Computed values

Ba7BiW8O32 (No. 1) | B3LYP | formation energy -2.76 eV/atom
half-Heusler MgCuSb (F-43m), (331) surface | r2SCAN | surface energy 0.94 J/m2
La4RhTe3 (No. 13) | r2SCAN+rVV10 | elongation of the equilibrium shape 1.09 | flatness of the equilibrium shape 1.01 | share of the equilibrium shape on its main form of face 40 % | mean surface energy of the equilibrium shape 0.687 J/m² | formation energy of a 5 nm particle -1.355 eV per atom | sphericity of the equilibrium shape 0.88
Mg16Hf7ZrO32 (C2/m) | HSE06 | theoretical band gap 5.49 eV